First-principles data

## TaW3 (Immm), (110) surface
r2SCAN results
surface energy: 3.8 J/m²

## Mg8Ni5O14 (P-1), temperature: 300
r2SCAN+U results
share of the heat-carrying phonons' scattering that is by four-phonon collisions at 300 K by the Boltzmann equation in r2SCAN+U: 3.3 %
free path beyond which half of the heat is carried at 300 K by the Boltzmann equation in r2SCAN+U: 62.9 nm

## WPb2O5 (C2/m)
r2SCAN+U results
net magnetic moment: 0.0 μB per atom

## Cu3O2 (Cmmm)
HSE06 results
calculated band gap: 2.0 eV

## thortveitite-type Lu2Si2O7, (20-1) surface
r2SCAN results
surface energy: 1.3 J/m²

## Al10NiMgTl2F36 (P-1)
r2SCAN results
bulk modulus: 55 GPa

## ZrAsTe (P4/nmm)
optB86b-vdW results
formation energy: -0.9 eV per atom

## VHg2O3 (P-1), (111) surface
r2SCAN results
surface energy: 0.3 J/m²

## YB2C2 (I4/mcm), (001) surface
r2SCAN results
surface energy: 1.7 J/m²

## Mg2HgCdS4 (P-42m), (110) surface
r2SCAN results
surface energy: 0.5 J/m²

## GaInTl2Te4 (P4/nbm)
r2SCAN+rVV10 results
formation energy: -0.5 eV per atom

## Ir2Rh4Pt3Ni3O18 (P3)
r2SCAN+U with the gap of HSE06, with independent particles results
film's extinction coefficient k at 365 nm: 1.89
film's refractive index n at 365 nm: 3.26

## (PH4)Cl·3HF (R3)
HSE06 results
calculated least direct gap: 7.20 eV

## Mg2SrSi2O7 (Cmcm)
r2SCAN results
calculated band gap: 4.9 eV

## chalcopyrite InLiTe2
r2SCAN+rVV10 results
static dielectric constant: 9
experiment: static permittivity = 7.9 (tetragonal)

## Au2AgLiNa2Se3 (C2/m)
r2SCANh results
net magnetic moment: 0.0 μB per atom